Calculated properties

DFT-r2SCAN gives GeRhSi2Sr (I4mm) a volume-normalized absorption cross section of a small nanosphere in water (400–700 nm) of 18 μm²/μm³ and a volume-normalized absorption cross section of a small nanosphere in water (700–1350 nm) of 4.9 μm²/μm³.
r2SCAN+U shifted to the HSE06 gap gives As3LaMn3Na3O15 (P6_3/m) a static index of refraction (electronic only) of 1.83, an ε_inf of 3.34, a refractive index at a wavelength of 589 nm of 1.87, a Δn(λ → ∞) of 0.083, a Δn(589 nm) of 0.101 and a V-number of 22.
DFT-r2SCAN gives CaLa (P4/nmm) a logarithmic derivative of the magnetic moment with respect to volume of 1.62 and an incompressibility K of 20.1 GPa.
DFT-r2SCAN predicts that Sr3Rh4Si4 (I-43m) has a modulus of rigidity (G) of 51.3 GPa, an E-modulus of 133 GPa, a transverse contraction ratio of 0.30, a density of 6.04 g/cc, an incompressibility K of 110 GPa and an A^U of 0.08.
r2SCAN+rVV10 shifted to the HSE06 gap predicts that Cs8In2O7 (P2_1/c) has a refractive index nb at 589 nm of 1.89, a refractive index at 589 nm in a direction 12° from the a axis of 1.89 and a refractive index at 589 nm at 41° to the c axis of 1.92.
DFT-r2SCAN predicts that Al2GeS (I-42d) has a single-crystal elastic constant C11 of 99.4 GPa, a single-crystal elastic constant C12 of 56.1 GPa, a single-crystal elastic constant C13 of 50.1 GPa, a single-crystal elastic constant C33 of 109 GPa, a single-crystal elastic constant C44 of 49.0 GPa and a single-crystal elastic constant C66 of 54.1 GPa.
r2SCAN+U+rVV10 predicts that Mn3Br7Cl (P3m1) has a magnetic moment per atom of 1.18 μ_B/atom.
DFT-r2SCAN gives Ti4C3N (R-3m) an imaginary part of the dielectric constant due to interband transitions at 3 eV of 16 and an imaginary part of the dielectric constant due to interband transitions at 5 eV of 11.